Calculated properties

## a-InGaZnO4, O atom (neighbours Ga at 1.89 Å (which has 4 O), Zn at 2.11 Å (5 O), In at 2.15 Å (5 O), In at 2.54 Å (6 O); 2.41 Å from the defect) at interstitial H (charge -1; as H on metal; nearest metals Zn at 1.8 Å, Ga at 1.8 Å, In at 2.1 Å, In at 2.7 Å and Zn at 3.1 Å)
HSE06 ΔSCF on r²SCAN geometries results
remark: not checked against measurements; a learned potential made the glass; usually not the lowest form at this charge; without the cell's charged background, about 0.2 eV higher per unit of positive charge
core-level O 1s binding-energy shift (relative to its element's mean in the defect-free film): -0.79 eV

## hydrogen interstitial (H_i) in a-In-Ga-Zn-O with In:Ga:Zn = 1:3:2, mean over sites
DD-PBE0 results
remark: a learned potential made the glass; not checked against measurements
lowest single-hop barrier (charge +1, the proton moves to another O): 0.72 eV

## gaseous dicobalt octacarbonyl (Co2(CO)8), O atom (bonded to C; O-C 1.14 Å; one of 6 alike), isolated molecule
HSE06 ΔSCF on r²SCAN+rVV10 geometries results
core-level O 1s binding energy (from the vacuum level, calibrated to one measured line): 540.16 eV
core-level O 1s binding-energy shift (relative to O bonded to 2 H in gaseous H2O): 0.26 eV

## the reaction CH3CHCHC* → CH2CHCHC* + H* on Ir(211)
optB88-vdW//rev-vdW-DF2 results
remark: not checked against measurements
reaction energy (each species adsorbed separately): -0.53 eV

## layered hexagonal (held flat) Al0.75Sc0.25N with Zr on 6.25% of the cation sites and compensating vacancies on 2.08% of the cation sites, stress-free, one quasi-random Al32Sc12Zr3N48 cell
DFT-PBEsol results
remark: not checked against measurements
energy relative to the wurtzite phase: 50.7 meV per formula unit

## clean Si(001)-2×1, band of the As-H stretch of AsH2 bonded to Si (2 modes per cell) at the reacting site after the step AsH3(g) → AsH2* + H* (at the two atoms of one dimer (bare Si and bare Si)), 2.4 nm² cell
DFT-PBEsol results
remark: not checked against measurements; the product may have lower forms; rough, from few k-points
infrared intensity (per cell, summed over both in-plane directions): 61 km/mol

## amorphous Si3N4 with 4.3 NH2 and 4.3 NH per nm², reaction [C2F3O2]* + HfCl4 → Cl* + [C2F3O2]HfCl3 at a full inhibitor layer of CF3COOH (bound by CF3COOH + NH2* → C2O2F3* + NH3; 3.4 per nm²), less one molecule per cell,, 1.16 nm² cell
rev-vdW-DF2//r²SCAN+rVV10 results
remark: not checked against measurements; its edge-sharing tetrahedra may be unusually reactive; one patch of a glass that a learned potential made; the slab has a lower form
transition-state energy (relative to the separated reactants): 1.08 eV
activation barrier (from the adsorbed state): 1.86 eV
reaction energy (from the separated reactants to the adsorbed products): 0.19 eV
reaction energy (from the separated reactants to the separated products): 0.34 eV

## the gas-phase dissociative electron attachment e⁻ + ScBr3 → ScBr2 + Br⁻
PBE0-D3(BJ)//ωB97X-D3(BJ) results
remark: not checked against measurements
thermochemical threshold energy at 0 K: 1.21 eV